CoS2O6F2 [No. 147], neutral S interstitial, 33-site supercell / r2SCAN / net spin moment of the cell 9 μB / largest spin moment on one atom 2.667 μB
bridgmanite (MgSiO3), substitutional Co on the Mg site, site fraction 1/8 / PBEsol / net spin moment of the cell 3 μB / largest spin moment on one atom 2.468 μB
Rb4PbBr6 [R-3c], neutral Br vacancy, 44-atom cell / r2SCAN+rVV10 / net spin moment of the cell 1 μB / largest spin moment on one atom 0.351 μB
RbLaSiC4N8 [No. 82], neutral vacancy on the C sublattice, 30-site supercell / optB86b-vdW / net spin moment of the cell 2 μB / largest spin moment on one atom 0.822 μB
ordered MoSe1.6Te0.4, substitutional Sc on the Mo site (site 4 of 5) in a sheet, Sc doping level: 10% / r2SCAN+rVV10 (remark: doubtful) / net spin moment of the cell 0.345 μB / largest spin moment on one atom 0.544 μB
ordered In0.125Ga0.875P [No. 119], substitutional Ge on the P site (next to 4 Ga), site fraction 1/16 / LDA (remark: doubtful) / net spin moment of the cell 0.000 μB / largest spin moment on one atom 0.000 μB
LaMnOTe2 [No. 12], substitutional Sb on the Te site (3-fold site), site fraction 1/12 / sX-LDA (remark: not the ground state) / net spin moment of the cell 26.21 μB / largest spin moment on one atom 4.650 μB
potassium chromium sulfide (KCr3S5) [No. 12], neutral vacancy on the S sublattice (site 4 of 5), 36-site supercell / r2SCAN (remark: not the ground state) / net spin moment of the cell 38 μB / largest spin moment on one atom 3.360 μB